Calculated properties

Task: estimate the PBEsol result for SrTiO3 (perovskite) ((111) film clamped to the lattice of SrIrO3, space group Cc, pseudocubic axes a ≤ b ≤ c, single domain at 0 K and fixed strain) (remark: the same calculation in r2SCAN+rVV10 missed its lab check; functionals disagree over twofold along one direction; functionals disagree on how polar it is; the cell is polar, so this may be a frozen ferroelectric's response; its symmetry isn't settled; omits the quantum motion that keeps real SrTiO3 non-polar).
Answer: min. principal dielectric constant (static) 119, intermediate principal static relative permittivity 164 and largest eigenvalue of the static dielectric tensor 433